Calculated properties

Task: estimate the GGA-PBEsol result for neutral Sc_In in monoclinic ordered Sc0.5In0.5N (C2/m, No. 12) (32-atom simulation cell).
Answer: average outward breathing displacement of the defect's nearest neighbours -0.052 Å and maximum host-atom displacement Δr_max 0.083 Å

Q: What does PBE+D3(BJ) give for rhombohedral LiGaAsI (R3m, No. 160)?
A: The computed maximum gap around the Fermi energy is 0.669 eV and the computed energy gap between occupied and unoccupied states is 0.669 eV.

Q: What does DFT-LDA give for Sc2InN3 (C2/m)?
A: The formation enthalpy is -1.73 eV atom⁻¹.

Q: What does GGA-PBEsol give for the (010) facet of monoclinic ordered ZnS0.8Se0.2 (Cm, No. 8) (thickness t = 3.8 Å)?
A: The nearest-neighbor distance averaged over all atoms is 2.254 Å, the distance between the top and bottom atomic planes of the slab is 2.687 Å and the minimum interatomic distance is 2.238 Å.

Q: What does GGA-PBE give for the (11-20) facet of rhombohedral Al2CS (R3m, No. 160) (thickness t = 5.2 Å) (remark: doubtful: the gap is so narrow that the bands may be crossed or inverted)?
A: The computed lowest direct bandgap is 0.072 eV.

Q: What does r2SCAN+SOC give for the (001) facet of cubic indium monotelluride (Fm-3m, No. 225) (thickness t = 12.6 Å)?
A: The surface energy γ is 0.22 J m-2.

Task: estimate the GGA-PBEsol result for Sb_Si in rhombohedral ordered Si0.75Ge0.25O2 (R-3, No. 148) (site fraction 1/6) (remark: doubtful).
Answer: ΔE_sub 5.49 eV

Q: What does GGA-PBE give for tetragonal Ag2NiSn (P4/nmm, No. 129) (remark: doubtful: it includes the strain energy of another functional's geometry)?
A: The formation enthalpy is 0.07 eV atom⁻¹.

Q: What does GGA-PBE give for D022 vanadium trialuminide (I4/mmm, No. 139)?
A: The Fermi velocity averaged over the Fermi surface is 2.105 10⁵ m/s.

Q: What does GGA-PBEsol give for neutral V_Al in tetragonal γ-lithium aluminum oxide (32-atom simulation cell)?
A: The computed maximum gap around the Fermi energy is 4.200 eV and the computed energy gap between occupied and unoccupied states is 0.306 eV.

Task: estimate the GGA-PBEsol result for neutral O_i in rhombohedral FeNi (R-3m, No. 166) (32-atom simulation cell) (remark: doubtful).
Answer: net magnetic moment of the simulation cell (spin only) 48.36 μ_B and maximum local spin moment 2.496 μ_B

Task: estimate the PBE+D3(BJ) result for a sheet of SnZnTe2 (R3m) (1 layer).
Answer: CBM effective mass 0.32 m₀